formula & symmetry & case & method & remark & result \\
\hline
single gas-phase pair of neutral Si and Cs atoms & - & zero of energy at infinitely separated atoms, lowest electronic state obtained & scalar-relativistic PBE0 & not checked against measurements & interatomic potential at 2 Å 3.336 eV; interatomic potential at 2.2 Å 1.183 eV; interatomic potential at 2.4 Å 0.139 eV; interatomic potential at 2.6 Å -0.857 eV; interatomic potential at 2.8 Å -1.432 eV \\
P42/nmc-phase ZrO₂ with 6.25% Gd and 3.12% Si cation substitution, compensated by vacancies on 1.56% of the O sites & - & relaxed lattice parameters and positions (zero stress), one Zr₂₉Gd₂SiO₆₃ SQS, no configurational averaging & PBEsol & not checked against measurements & shortest axis of the pseudocubic unit cell 5.092 Å; length of the middle pseudocubic axis 5.092 Å; longest edge of the pseudocubic cell 5.151 Å \\
pristine ruthenium (0001) substrate & - & surface Ru atom (bonded to 9 Ru, and to 2 C and Ru of the adsorbate; 0.1 Å above the adsorbate-free surface's top heavy atom) beside intact adsorbed (2,4-dimethylpentadienyl)(ethylcyclopentadienyl)ruthenium, coverage 0.99 × 10¹⁴ cm⁻² & RPBE ΔSCF on r2SCAN+rVV10 geometries & its lab check passed, but had no case like this; partly dissociated, with a bond stretched by over 18% & Fermi-referenced Ru 3d5/2 XPS binding energy calibrated to a single measured peak 279.92 eV; Ru 3d5/2 CLS relative to the substrate component -0.07 eV \\
thermal ALD of IrAl on Al/Ir-terminated IrAl(110) from Ir(Me-amd)(CO)2, then AlCl3, then H2 & - & doses: 10 Pa for 2 s then 100 Pa for 10 s then 100 Pa for 10 s, with 5 s purges, Me-amd: N,N'-dimethylacetamidinate & a mean-field microkinetic model on RPBE//rev-vdW-DF2 (worse than guessing on published processes) & this model missed its lab check; growth from the precursor alone may be false; the precursor already loosens a ligand as it lands; the model has no sink for the precursor's carbon, so any that stays limits growth; no growth of IrAl, with solid C favoured; that may be false, as this functional puts deposition too far uphill; not yet steady & net Al growth per cycle at 100 °C 0.00 atoms/nm²; net Ir growth per cycle at 100 °C 0.023 atoms/nm² \\
a free-standing (100) film of 8 cation layers cut from tetragonal (P42/nmc) HfO2 & - & indexed on a 3.6 × 3.6 × 5.2 Å cell, 1×2 cell, bare & one-shot HSE06 on r2SCAN+rVV10 orbitals and geometries & not checked against measurements & parent-crystal ΔE vs. bulk monoclinic (P21/c) 155.5 meV per cation \\
(0001)-oriented wurtzite-phase ZnO, surface-hydroxylated to 5.6 bridging OH groups/nm² & - & Al atom (in AlCl2; bonded to 2 Cl, and to 2 O of the surface) of the adsorbed product of the step O-H* + AlCl3 → O-AlCl2* + HCl, coverage 0.92 × 10¹⁴ cm⁻² & r2SCAN+rVV10 & the slab has an unscreened polarization field; the product may have lower forms & minimum Al–Cl bond length 2.12 Å; distance from Al to its farthest bonded Cl neighbor 2.28 Å; shortest Al–O bond length to the surface 1.70 Å; maximum Al–O bond distance to the substrate 1.78 Å; z − z(top heavy atom of the adsorbate-free surface) 1.3 Å \\
BHF* dissociation to BF* + H* at the (211) surface of iridium & - & - & optB88-vdW//rev-vdW-DF2 & not checked against measurements & ΔE_rxn (species adsorbed separately) -1.40 eV \\
3C-SiC & #216 & B(C) center, 3C polytype, charge 0, spin 1/2, about C1 symmetry, nucleus: Si with 3 C at 1.89 to 1.90 Å and 1 B at 1.92 Å, 1.92 Å from the atom with the most spin & DD-PBE0 on HSE06 geometries & - & Voronoi atomic spin population ρ 0.004 electrons \\
CH₂CCH₂* → CH₂C* + CH₂* step on the Si-terminated IrSi(011) surface, indexed with b < a < c & - & - & rev-vdW-DF2 & - & length of the breaking C-C bond at the TS 1.96 Å; magnitude of the TS imaginary frequency with the slab atoms held fixed 437 1/cm; net QTAIM charge on the adsorbate in the transition state -1.24 e; zero-point energy contribution to the forward activation barrier -0.09 eV \\
bare Rh(111) & - & C atom (in C2H5; bonded to 2 H and C, and to 2 Rh of the surface; one of 2 alike) of reacted GaEt3 (split into C2H5Ga (on Rh) and 2 × C2H5 (on Rh)), coverage 1.01 per nm² & r2SCAN ΔSCF on r2SCAN+rVV10 geometries & its lab check passed, but had no case like this; other products may be lower & Fermi-referenced C 1s XPS binding energy calibrated to a single measured peak 283.88 eV \\
(Mg, Ti)-codoped w-Al₀.₆₇Sc₀.₃₃N with Mg on 4.17% and Ti on 4.17% of cation sites & - & fully relaxed, single Al₂₈Sc₁₆Ti₂Mg₂N₄₈ SQS, single domain & HSE06 & not checked against measurements & elastic tensor component C11 303 GPa; elastic tensor component C12 148 GPa; elastic tensor component C13 134 GPa; elastic tensor component C33 188 GPa; elastic tensor component C44 103 GPa \\
aqueous [ReO3(HO2)(H2O2)(H2O)] & - & distorted octahedral, singlet, ligand bound by 1 O and 1 OH, protonated at O ×2 and coordinated O; ligand, in any protonation state: peroxide & B3LYP-D4/C-PCM with no outer waters & - & bond length between Re and the ligand O atom 2.015 Å; bond length from Re to the ligand's OH 2.461 Å; shortest bond length from Re to oxo 1.712 Å; longest bond length from Re to oxo 1.725 Å; Re–OH₂ distance 2.275 Å \\